Computed values

- O vacancy near the interface of amorphous Al2O3 on the (001) surface of bixbyite In2O3, a-Al2O3 side, 3.0 Å from interface 1, site with 3 Al nearest neighbors: HISS (remark: one site in one model; one charge is only metastable; not converged with the cell's size; a lower structure may be missing; the same calculation in HSE06 missed its lab check) thermodynamic charge transition level ε(+2/+1) above the valence-band maximum of bixbyite In2O3 6.23 eV, thermodynamic charge transition level ε(+2/0) above the valence-band maximum of bixbyite In2O3 4.84 eV